Simulation summary

| Crystal | Case | Theory | Remark | Average length of the bonds undergoing the stretching vibration [Å] |
|---|---|---|---|---|
| Ir(111) (clean) | band of the C-H stretch of CH2 bonded to C and Ir (mixed with the antisymmetric C-H stretch of CH3 bonded to C; the higher in wavenumber of 2 such; one mode per cell) at the reacting site after the step ZnEt* → Zn* + Et* (earlier: ZnEt2 dissociates at its bond to Et), 1.0 nm² cell | rev-vdW-DF2 | the product may have lower forms | 1.105 |